DFT results

crystal, space group, method, result
orthorhombic B4N5Sc, "Imm2, No. 44", DFT (PBEsol), lowest optical-branch frequency at the BZ center (negative for an imaginary mode) -102.8 1/cm; onset energy of strong light absorption (abs. coeff. 10/μm) 3.526 eV; R at 589 nm 20.24 %; refractive index n (λ = 589 nm) 2.626; Im(ñ) at 589 nm 0.150; refractive index n (λ = 193 nm) 2.726
triclinic C4H8N10S8, "P-1, No. 2", DFT-LDA, hole effective mass (harmonic mean over directions) 1.626 m_e